Simulation summary

| formula | space group | system | theory | remark | result |
|---|---|---|---|---|---|
| gas-phase reaction MoH2Cp2 + Si(NH2)(OSiH3)3 → MoH(NHSi(OSiH3)3)Cp2 + H2 | - | second reactant: a molecular model of an amino group on oxide; surface modeled: silicon oxynitride | ωB97M-V//ωB97X-D3(BJ) | - | Eckart tunneling correction factor for the highest transition state at 100 °C 2.6; Eckart tunneling correction factor for the highest transition state at 200 °C 1.7; Eckart tunneling correction factor for the highest transition state at 300 °C 1.4; Eckart tunneling correction factor for the highest transition state at 400 °C 1.3 |
| homogeneous gas-phase protolytic reaction between Pt(NH2)F5 and NH3 producing Pt(NH2)2F4 and HF | - | - | PBE0-D3(BJ)//ωB97X-D3(BJ) | the same calculation in ωB97M-V missed its lab check on transition metals' reaction enthalpies; spin-contaminated; a species has a lower, rearranged form; strong spin-orbit coupling is left out | molar reaction enthalpy Δ_rH at T = 298 K -119.4 kJ mol⁻¹ |
| a-InGaO (In:Ga = 1:2) | - | O atom (neighbours Ga at 1.86 Å (which has 4 O), Ga at 1.89 Å (5 O), In at 2.10 Å (5 O); 2.72 Å from the defect) at an O vacancy (charge 0; the missing O was bonded to 2 Ga; nearest metals Ga at 1.6 Å, Ga at 1.7 Å, Ga at 2.6 Å, In at 3.3 Å and In at 3.5 Å) | LAK with a full core hole on r2SCAN geometries | such values missed their lab check; a learned potential made the glass | defect-induced shift of the same atom's O K-edge onset -0.05 eV; E_centroid(with defect) − E_centroid(without defect) for the same atom's O K-edge absorption 0.25 eV |
| the aqueous oxidation of the Si-Ge bond of SiH(GeH3)(OH)-GeH3 (a cluster model of SiGe) by H2O2 with HF | - | 3 further explicit waters, etchant at 1 mol/L, its parts already together, multistep oxidation | PBE0-D3(BJ)/SMD//B3LYP-D4 | this method missed its lab check | Gibbs free energy of association of the separated reactants into the reactant complex at 25 °C 12.5 kJ mol⁻¹; ΔG‡(TS1) relative to separated reactants (Si–O formation + 5 H transfers, 25 °C) 62.9 kJ mol⁻¹; ΔG(INT) vs. separated reactants (adduct, 25 °C) 47.7 kJ mol⁻¹; ΔG_rel(TS2) vs. separated reactants, Ge-O making, Si-Ge and O-O breaking, 3 H transfers, 25 °C 77.5 kJ mol⁻¹; ΔG of the product complex vs. separated reactants (25 °C) -433.8 kJ mol⁻¹ |
| HfO2 (hafnium oxide) | Pca2_1 | (Zr_Hf + Ti_Hf) complex, charge +1, spin 1/2, about C1 symmetry, nucleus: Zr with 7 O at 2.01 to 2.51 Å, part of the defect, 4.68 Å from the atom with the most spin | r2SCAN on HSE06 geometries | hardly checked against measurements for such a metal; a lower, rearranged state exists; the electron may be partly the host's own; the isotropic part lacks core polarization; in a test radical the isotropic part was over 25% off the all-electron value | anisotropic component (A∥ − A_iso)/2 of the ⁹¹Zr hyperfine tensor -1.41 MHz |
| a-GaZnO (Ga:Zn = 2:1) | - | Zn atom (bonded to 4 O; 3.76 Å from the defect) at interstitial H (charge +1; as a hydroxyl; nearest metals Ga at 2.3 Å, Zn at 2.6 Å, Zn at 2.6 Å, Ga at 3.1 Å and Zn at 3.1 Å) | r²SCAN | such values missed their lab check; a learned potential made the glass | electric quadrupole interaction constant C_Q(⁶⁷Zn) 18.3 MHz; electric-field-gradient (EFG) asymmetry η 0.63 |
| SiHMe3 adsorbed on amorphous Al2O3 with 7.2 F per nm² | - | adsorbed as the whole molecule, 0.90 per square nanometre | r2SCAN+rVV10 | one small patch, and a learned potential made the glass; the surface is metastable, as it has a lower form | net atoms-in-molecules (Bader) charge on the adsorbate 0.05 e; vacuum energy level shift on adsorption -0.93 eV |
| Al3Hf | I4/mmm | D022 structure | PBEsol on rescaled r2SCAN geometries | not checked against measurements | area-normalised bulk conductance in the ballistic limit ([1-1-1] direction, 300 K) 0.485 ×10¹⁵ S/m² |
| bixbyite In2O3 | Ia-3 | N on O's site next to a vacancy of In, charge 0, C1 symmetry, local vibrational mode: the highest of 2, mainly a stretch of O-N | HSE06 at r2SCAN's lattice | its lab check passed, but had no case like this | harmonic vibrational wavenumber 1555 cm-1 |
| GaAl3P4 | P-43m | N_i center, ordered alloy | r2SCAN with HSE06 band edges | a lower state may be missing; a charge may not be stable | highest stable defect charge state 2 e |
| subsurface interstitial B under the stepped Ir(211) surface | - | 1.4 B atoms/nm², most stable site 2.15 to 4.3 Å deep | rev-vdW-DF2 | this method missed its lab check on pure metals | incorporation energy of B with μ_B = E(BH3) − 3/2 E(H2) (gas-phase molecules, negative when exothermic) -0.27 eV; energy relative to adsorbed B 1.88 eV |
| atomically adsorbed iodine on Br-covered TaSi2(10-12) (Si-terminated, initial Br coverage 7.9 per nm²) | - | slab area 1.53 × 10⁻¹⁴ cm² per cell | rev-vdW-DF2 | the surface itself rearranges; the layer rearranges into a higher form than its reference, and a lower one may exist; an adsorbed state may be short-lived; the layer has a lower arrangement that the search missed; may include a further rebuilding of the surface | d_min(I–Si), adsorbate I to surface Si 2.52 Å; d_min(I–Ta), adsorbate I to surface Ta 2.95 Å |
| the reaction WCl6(g) + 3/2 CH3OH(g) → W(s) + 3/2 CO(g) + 6 HCl(g) | - | - | optB88-vdW//rev-vdW-DF2 | this method missed its lab check, putting depositions too far uphill | electronic energy of reaction 3.90 eV; Δ_rG at 200 °C, p_i = 1 bar for every gas -0.10 eV; Δ_rG at 300 °C, p_i = 1 bar for every gas -0.80 eV; Δ_rG at 400 °C, p_i = 1 bar for every gas -1.50 eV |
| amorphous InGaZnO4 with 6.9 OH per nm² | - | band of the bend of OH bonded to Ga (the higher in wavenumber of 2 such; one mode per cell) at the reacting site before the step O-HfCl3* + H2O → O-HfCl2(OH)* + HCl (earlier: HfCl4 binds at O-H and loses Cl as HCl), 1.2 nm² cell | GGA-PBEsol | such values missed their lab check in r2SCAN+rVV10; one small patch, and a learned potential made the glass; other bonds also changed, which the equation doesn't show | ω_harm 1042 cm-1 |
| isolated slab with 6 metal-atom layers built from bulk P42/nmc Hf0.5Zr0.5O2 in the (001) orientation | - | indices based on a 3.6 × 3.6 × 5.2 Å unit cell, alternating Hf/Zr layers, 1 extra O (peroxo) per 26 Å² on each side | HSE06 on r2SCAN+rVV10 geometries | not checked against measurements; the bare film is only metastable; it may have no barrier to the lower form; only metastable | reaction energy per O added to the bare film as a peroxide from O2 (negative if favourable) 0.238 eV; IP − IP_bare (each from the bulk valence band edge and averaged over both faces) 0.01 eV |
| zircon (ZrSiO4) | - | Y_Zr center, charge +1, spin 1, about C1 symmetry, nucleus: O with 1 Si at 1.66 Å and 2 Zr at 2.22 to 2.29 Å, 6.87 Å from the atom with the most spin | PBEsol on HSE06 geometries | - | isotropic hyperfine interaction with the oxygen-17 nucleus -14.4 MHz; ¹⁷O anisotropic hfi parameter (A∥ − a)/2 -22.5 MHz; atomic spin population (Voronoi partitioning) 0.285 electrons |